At the DD-PBE0 on HSE06 geometries level, the vacancy-Al pair (V_{O}–Al_{Zr}) in monoclinic ZrO2 (charge 0, spin 1/2, on the O site with 3 Zr at a mean 2.09 Å, about C1 symmetry, nucleus: Zr with 7 O at 2.07 to 2.29 Å, 3.4 Å from the atom with the most spin) (remark: hardly checked against measurements for such a metal; much of the isotropic part may be the PAW potential's error; the isotropic part is numerically unsure by about 3 MHz; the orbital term is left out, and may be large; the isotropic part lacks core polarization) shows a ⁹¹Zr Fermi contact term A_iso of -10.2 MHz.
According to r2SCAN + transition-state theory with a kT/h prefactor, an O vacancy near the SiO2/Si0.5Ge0.5(001) interface, with Si0.5Ge0.5 strained to Si (2.0 Å into the amorphous SiO2 from interface 1, total charge 0, reaction: Si-Si + HF → Si-F + H-Si) (remark: one path at one site in one model; an end point may not be fully relaxed; more than one step, with one saddle converged; not checked against measurements) has a base-10 logarithm of the zero-point-corrected forward rate in s⁻¹ at 125 °C of 1.5 and a base-10 logarithm of the zero-point-corrected forward rate in s⁻¹ at 400 °C of 6.4.
According to r2SCAN on r2SCAN+rVV10 geometries, one H2O molecule in vitreous Nb2O5 (at the migration bottleneck of one glass model, centred 1.68 Å from the nearest atom before gas insertion, tightest contact 1.69 Å from guest H to host O) (remark: not checked against measurements; a learned potential made the glass; bonds of the glass change; for the intact gas, which may also react with the glass; what the saddle joins is unconfirmed; the barrier is only a lower bound for its path; one of the path's saddles is unconfirmed, so the barrier may be too low; a lower path may be missing; counted from a lower form of the glass) has a diffusion energy barrier ΔE_diff (top of the easiest pathway through the glass, with the lowest-energy site as zero) of 1.77 eV.
According to transition-state theory on r2SCAN+rVV10, the reaction Si-O + HBr → Si-Br + H-O of one molecule with one Si-O bond in Si30C10O55H30 supercell representing OSG (SiCOH) with 1 terminal methyl per 3 Si (for cleavage of one 1.62 Å bond selected for a low transition-state energy, where the attacked Si has 4 O neighbors and the departing O has 2 Si neighbors, with an Si–O–Si angle of 122°) (remark: not checked against measurements; the glass is a bond-switching model; rough, as the saddle's unstable mode wasn't resolved; the attacked bond doesn't fully break; no tunnelling or back reaction) has a pre-exponential factor including the ZPE term at 900 °C (log10 of the value in s⁻¹) of 11.4.
According to r2SCAN+rVV10 with PBEsol's Born charges and ε∞, LaLuO3 with the perovskite structure (epitaxial (110) film at 0% misfit strain, P-1 symmetry, a_pc ≤ b_pc, single-domain state at 0 K, strain held fixed) (remark: not checked against measurements) has a mean static relative permittivity of 29.8, an out-of-plane static dielectric constant of 31.0, an ε_s along a of 27.9, a static permittivity ε_b of 33.7 and a static relative permittivity along the c axis of 27.9.
According to optB88-vdW//rev-vdW-DF2, *IrF3 → *IrF2 + *F over Ir(100) (remark: this method puts whole depositions too far uphill) has a reaction energy with each species adsorbed separately of -0.54 eV.
According to r2SCAN+rVV10, a loss peak (mostly the C-H stretch of CH bonded to two C and Ru) in the infrared difference spectrum (after less before, reacting groups only, field normal to the surface, 20 cm-1 line width) of the step O-Ru(C5H5)* + HCOOH → O-Ru(O2CH)* + CpH (earlier: RuCp2 binds at O-H and loses Cp as CpH) on Q³ α-cristobalite SiO2(101) surface (4.9 SiOH nm⁻²) (simulation cell of 1.6 nm²) (remark: such values missed their lab check in r2SCAN+rVV10; the product may have lower forms) has an ω_harm of 3216 1/cm.
According to DFT-r2SCAN, an extra N atom in amorphous Ti35Si22N43 (in one cell, at the most stable site, with nearby atoms Si 1.75, Si 1.76, Si 1.77, Ti 2.26 Å away) (remark: a most stable site has a host atom moved to another place, and a lower one may have been missed; a learned potential made the glass) has a N vibrational frequency (frozen host, lowest of three modes) of 494 1/cm, a ν_2 of N (fixed host, ν_1 ≤ ν_2 ≤ ν_3) of 748 1/cm and an ω_max of the three N vibrational modes in the frozen-host approximation of 781 1/cm.
At the optB88-vdW//rev-vdW-DF2 level, Ni(CH2CHCH2)Cp adsorbed on Al/Ni-terminated NiAl(110) precovered with 12.8 Al per nm² (0.94 nm² cell) (remark: the same calculation in rev-vdW-DF2 missed its lab check on clean surfaces) shows an E_f vs. gas-phase Ni(CH2CHCH2)Cp of -2.10 eV.
At the DFT-r2SCAN level, a Ga atom (with a share of the trapped electrons; neighbours O at 1.93, 1.94 and 1.94 Å; nearest metal Ga at 2.42 Å; 5.1 Å from the defect) at an O vacancy holding one H (charge -1; as H on metal; the missing O was bonded to 2 Ga; nearest metals Ga at 1.9 Å, Ga at 2.3 Å, Zn at 2.6 Å, Ga at 2.9 Å and Zn at 3.0 Å) in amorphous In-Ga-Zn oxide (In:Ga:Zn = 1:4:1) (remark: not checked against measurements; a learned potential made the glass; metals trap two of the electrons, and in HSE06 such forms are almost never as stable as charge +1; without the cell's charged background, about 0.2 eV higher per unit of positive charge; with the core hole its sign may differ) shows a Ga 1s XPS binding energy shift (initial-state approximation) referenced to the mean of all Ga sites in the defect-free film of 0.18 eV and an initial-state ΔBE(Ga 1s) vs. the same atom without the defect of -0.19 eV.
At the r2SCAN+rVV10 level, the reaction Si-C + HBr → Si-Br + H-C of one molecule with one Si-C bond in SiOCN (amorphous, 11 at% H, model formula Si40O40N18C10H14) (attack on one representative Si center with 2 O, 1 N and 1 C neighbors, breaking its 1.86 Å bond to C with 2 H and 2 Si neighbors at 109°, 110° and 112° to that bond) (remark: not checked against measurements; the glass is a bond-switching model) shows an energy of the molecular precursor state relative to the gas-phase molecule plus the empty glass of -0.59 eV.
According to r2SCAN+rVV10, ZrCp(NMe2)3 adsorbed on Si(100)-(2×1), with one F on each dimer atom (non-dissociative adsorption, θ = 0.85 nm⁻²) (remark: at best metastable, as a reacted form is lower in r2SCAN+rVV10) has a net Bader charge of the adsorbate of 0.12 e and an adsorption-induced change in vacuum level, ΔE_vac of -1.61 eV.
At the r2SCAN+rVV10 level, the reaction GeH3* + H* → GeH2* + H2(g) (elimination from an adsorbed fragment; the group's H leaves with the other site's H) at two bonded surface atoms (Ge-GeH3 and Ge-H) on otherwise H-covered Ge(110) (1.36 nm² cell) shows a transition-state interatomic distance of the H–H bond made in the reaction of 0.81 Å, a TS bond length of the shorter of the two Ge–H bonds that are cleaved of 2.15 Å, a transition-state interatomic distance of the Ge–H bond broken in the reaction, larger of two values of 2.26 Å and a lower bound on the imaginary frequency of the transition state of 177 1/cm.
According to PBEsol on r2SCAN geometries, Bi_i in amorphous Ru72B28 (relaxed from the largest voids, site-averaged) (remark: not checked against measurements; a learned potential made the glass) has a heat of solution relative to bulk Bi of 2.40 eV.
According to PBEsol on r2SCAN geometries, a Li dopant on a Ti site in Ti3SiC2 (P6_3/mmc) (most favorable crystallographically distinct site) (remark: not checked against measurements) has a heat of solution of lithium (references: bulk Li and bulk Ti) of 3.24 eV.
At the r2SCAN with semicore states level, an In atom (bonded to 6 O at 2.10 to 2.49 Å) in amorphous ternary oxide containing indium and zinc in a mole ratio of 5 to 1 (non-defective cell, melt-quench realization 3) (remark: such values missed their lab check, which had only other elements; a learned potential made the glass) shows a C_Q(¹¹⁵In) of 339 MHz.
At the r2SCAN+rVV10//rev-vdW-DF2 level, (CH3)3CNH2 on NH-precovered Ru(0001) (7.9 NH/nm²) (A = 1.02 nm²) (remark: the same calculation in rev-vdW-DF2 missed its lab check on clean surfaces; the layer rearranges into a higher form than its reference, and a lower one may exist) shows a ΔE_ads (negative for stable adsorption) of -1.12 eV and a shift in adsorption energy vs. the clean surface (positive if weaker) of 0.53 eV.
At the DFT-r2SCAN level, substitutional N on an O site with added H near the amorphous Al2O3/amorphous InGaZnO4 interface (2.7 Å deep in a-InGaZnO4, measured from interface 2) (remark: one site in one model; a metastable level in HSE06; the glass itself may hold the carrier; the passivant doesn't stay bonded at the defect; includes a wider rearrangement of the stack; an unsure charge correction; its depth differs with its charge; the same calculation in HSE06 missed its lab check) shows a +4/+3 trap level above the valence band edge of amorphous InGaZnO4 of 0.44 eV.
According to DFT-r2SCAN, the N-Ge pair (N_{i}–Ge_{Ga}) in gallium nitride (GaN) (minimum-energy configuration at every charge state) (remark: not checked against measurements) has a relaxation volume in charge state +1 with the Fermi level at the valence band maximum of 11.8 Å^3, a relaxation volume at charge +1, Fermi level at the bottom of the conduction band of 17.5 Å^3, a linear strain dependence of the formation energy under in-plane biaxial tension on (001), defect charge +1, Fermi level pinned at the valence band edge of -240 meV/%, a strain derivative of the defect formation energy for uniaxial stress along [100] (tensile strain positive), charge state +1, E_F at the VBM, minimum over defect orientations of -140 meV/% and a max ∂E_form/∂ε for [100] uniaxial stress, tension positive, maximum taken over orientations, charge state q = +1, ε_F = VBM of -24 meV/%.
At the RPBE//r2SCAN+rVV10 level, the reaction WCl5 → WCl4* + Cl* (dissociative adsorption) on clean Ta(110) (surface supercell of 1.23 nm²) (remark: not checked against measurements) shows a pre-reaction adsorption energy, negative when bound of -4.67 eV and a product energy referenced to the separated reactants, at the energetically preferred site found of -5.19 eV.
According to TASK on r2SCAN geometries, cubic SrTiO3 (Pm-3m) with La on 3.7% of the Sr sites (6.2×10²⁰ cm⁻³) (periodic array of neutral dopants, at the undoped r2SCAN lattice, no spin-orbit coupling) (remark: not checked against measurements; forms that distort the whole host were lower) has an electron–dopant scattering potential (rms matrix element × cell volume) for states 0.54 Å⁻¹ apart and 0.04 eV from the band edge of 2 eV Å³.
According to r2SCAN-D4//ωB97X-D3(BJ), the gas-phase reaction Hf(N(CH3)2)4 + Si(NH2)4 → Hf(N(CH3)2)3(NH2) + Si(NH2)3(N(CH3)2) (second reactant: a molecular model of an amino group; surface modeled: silicon nitride) (remark: not checked against measurements) has a ΔH_r(T = 298 K) of 7.8 kJ mol⁻¹.
According to DFT-r2SCAN, Pb at the Σ5 (310)[001] symmetric tilt grain boundary in bcc Mo (most stable site, one solute atom per 0.78 nm²) has a nearest Mo neighbour distance from the Pb solute of 2.73 Å, a Bader charge of the Pb solute of -0.35 e and a lead solute atomic volume from Voronoi analysis of 18.9 Å^3.
According to DFT-r2SCAN, an In atom (bonded to 6 O; to 5 O without the defect; 2.01 Å from the defect) at an O vacancy with two H 3.5 and 4.1 Å away (charge 0; as two H on metals; the missing O was bonded to 1 In and 2 Ga; the metals nearest to the vacant site are Ga at 2.0 Å, In at 2.0 Å, Ga at 2.3 Å, In at 3.0 Å and In at 3.5 Å) in amorphous In-Ga oxide (In:Ga = 1:2) (remark: such values missed their lab check, which had only other elements; a learned potential made the glass) has a C_Q(¹¹⁵In) of -259 MHz and an electric-field-gradient (EFG) asymmetry η of 0.43.
According to DFT-HSE06, Se on O's site in monoclinic HfO2 (P21/c) (charge +1, spin 1/2, on the O site with 3 Hf at a mean 2.08 Å, about C1 symmetry, nucleus: O with 3 Hf at 2.05 to 2.25 Å, 2.44 Å from the atom with the most spin) (remark: this charge is never the stable one) has a Fermi contact hyperfine coupling a_iso of ¹⁷O of -44.6 MHz, a ¹⁷O anisotropic HFCC A_aniso (A∥ = A_iso + 2A_aniso) of -35.2 MHz, a ¹⁷O C_Q of -1.85 MHz, an EFG asymmetry (V_xx − V_yy)/V_zz of 0.46, a Voronoi spin population of the atom of 0.209 electrons and a net s-electron spin within the atom's projector augmented-wave sphere of 0.007 electrons.
At the PBEsol on HSE06 geometries level, a Pb dopant on a Ga site in β-Ga2O3 (C2/m) (charge 0, spin 1/2, on the Ga site with 6 O at a mean 2.00 Å, about Cs symmetry, nucleus: Ga with 4 O at 1.81 to 1.85 Å, 3.44 Å from the atom with the most spin, mean of 2 alike) (remark: this charge is never the stable one) shows a ⁶⁹Ga quadrupolar coupling constant C_Q of 22.2 MHz and a Voronoi spin population of the atom of 0.006 electrons.
At the r2SCAN ΔSCF level, a Zn atom (neighbours O at 1.88, 1.90, 1.92 and 2.21 Å; nearest metal Zn at 2.94 Å; 2.33 Å from the defect) at interstitial H (charge +1; as a hydroxyl; nearest metals Zn at 2.3 Å, Ga at 2.5 Å, Ga at 2.6 Å, Zn at 2.7 Å and Ga at 3.1 Å) in a-In–Ga–Zn–O with cation ratio In:Ga:Zn = 1:3:6 (remark: not checked against measurements; a learned potential made the glass; without the cell's charged background, about 0.2 eV higher per unit of positive charge) shows a ΔBE(Zn 2p) relative to the Zn mean in the defect-free film of 0.19 eV.
At the DFT (LDA) level, Pca2₁ HfO2 with 6.25% Gd on cation sites, compensated by vacancies on 1.56% of O sites (on a (001) polar-phase template at -2% epitaxial strain, in its own energetically favored orientation, one Hf30Gd2O63 quasirandom configuration) (remark: not checked against measurements) shows a relative energy with respect to the ferroelectric Pca2_1 film of -24.7 meV per formula unit.
At the r2SCAN+rVV10 level, a free-standing θ-Al2O3(-201) slab (C2/m) with 6 cation layers (2 HF adsorbed per side per 41 Å², (2×1) surface unit cell, indices of the 11.8 × 2.9 × 5.6 Å bulk cell) (remark: not checked against measurements) shows a layer-averaged cation Bader charge (cation layer 1 from the surface, mean of top and bottom) of 2.52 e, a layer-averaged cation Bader charge (cation layer 2 from the surface, mean of top and bottom) of 2.51 e and a layer-averaged cation Bader charge (cation layer 3 from the surface, mean of top and bottom) of 2.50 e.
At the ωB97M-V/SMD//B3LYP-D4 with no outer waters level, [Ir(C3H4N2)(OH)(H2O)4]2+ in water (octahedral, singlet, ligand bound by 1 ring N, protonated at ring N; ligand, in any protonation state: imidazole) shows a Wiberg bond order of the Ir–N(ring) bond of 0.54, a WBI of the Ir–O(hydroxide) bond of 0.58, a smallest Wiberg bond order among the Ir–OH2 bonds of 0.28 and a highest WBI among the Ir–H2O bonds of 0.38.
According to LAK on r2SCAN geometries, B-doped In2O3 (Ia-3, 9.5×10²⁰ cm⁻³, 3.12% of In sites substituted) (r2SCAN cell dimensions of the dopant-free crystal, periodic neutral dopants on 6-coordinate sites with O ligands, local point group 1, spin-orbit effects excluded) (remark: not checked against measurements; another form is close in energy, and other methods may prefer it) has a change in VBM energy due to doping, with the host atom cores as reference of 0.016 eV, a Bloch spectral weight of the VB edge of 78 %, a fraction of the valence band edge state on boron of 0.0 %, an E_C(doped) − E_C(undoped) with the host cores aligned of 0.020 eV, a CBM spectral weight of 94 % and a fraction of the conduction band edge state on boron of 0.3 %.
According to DFT-PBEsol, interstitial S in rutile SnO2 (P42/mnm) (in the lowest form on its migration path) (remark: a rival form or path lies close; not checked against measurements) has a relaxation volume in charge state +2 with the Fermi level at the valence band maximum of 16.2 Å^3 and a relaxation volume at charge +2, Fermi level at the bottom of the conduction band of 33.4 Å^3.